Simulation summary

hexagonal Fe3Cu3Sn2 intermetallic in P-6m2 | MACE-MPA-0 (machine-learned potential) | volume: 14.3 Å³/atom
InGaSe2 in I4/mcm, +1.6% uniaxial strain along [100] | PET-OMAD-S (machine-learned potential) | volume: 24.8 Å³/atom
rhombohedral C1 In2 O1 in R-3m, ε_[0001] = -0.8%, uniaxial | SevenNet-l3i5 (machine-learned potential) | volume: 13.9 Å³/atom
rhombohedral As5 Ga7 P2 in R3m | PBEsol | volume: 21.9 Å³/atom